First-principles data

Crystal; Case; Functional; Remark; EB(Sr 3d) − EB(Sr 3d, perfect crystal) [eV]
tetragonal strontium titanate; substitutional yttrium impurity at the titanium site (Y_Ti), charge -1, atom: Sr with 12 O at 2.60 to 2.99 Å, 3.4 Å from the defect; PBEsol ΔSCF on r2SCAN geometries; such values missed their lab check, which had only other elements; 0.12